Simulation summary

Hf2CSn MAX phase; SevenNet-0 (machine-learned potential) (remark: without LO-TO splitting); top optical phonon 445 cm⁻¹
Nb2Cr3Mo (R-3m), +1% biaxial strain in the (0001) plane; DFT-r2SCAN (remark: without LO-TO splitting); top optical phonon 390 cm⁻¹
GaLiSeS (I2_12_12_1, #24), (001) biaxial strain, ε = -0.75%; DFT-r2SCAN (remark: without LO-TO splitting); top optical phonon 370 cm⁻¹
GaYSi2 (P4/mmm, #123); DFT-PBEsol (remark: without LO-TO splitting); top optical phonon 291 cm⁻¹
TiB3N4 (Pm, #6); PET-MAD-S 1.6 (machine-learned potential) (remark: without LO-TO splitting); top optical phonon 1263 cm⁻¹
SnSi4C5 (I-4); PET-OMAD-S (machine-learned potential) (remark: without LO-TO splitting); top optical phonon 807 cm⁻¹
BiAgS (Pnma, #62); DFT-PBEsol (remark: without LO-TO splitting); top optical phonon 293 cm⁻¹
TaAl2C3 (P-3m1, #164), (10-10) biaxial strain, ε = +2%; MACE-MPA-0 (machine-learned potential) (remark: without LO-TO splitting); top optical phonon 588 cm⁻¹
Li4OBr2 (I4/mmm, #139); r²SCAN+D3(BJ)-ATM (remark: without LO-TO splitting); top optical phonon 528 cm⁻¹
W6MoTa (P4/mmm, #123); MACE-MPA-0 (machine-learned potential) (remark: without LO-TO splitting); top optical phonon 221 cm⁻¹
AgLa2Ba (P4mm, #99); PET-MAD-S 1.6 (machine-learned potential) (remark: without LO-TO splitting); top optical phonon 100 cm⁻¹
ZrHfGe2O8 (I-4m2, #119), +3% biaxial (100) strain at constant perpendicular cell length; DFT-r2SCAN (remark: without LO-TO splitting); top optical phonon 847 cm⁻¹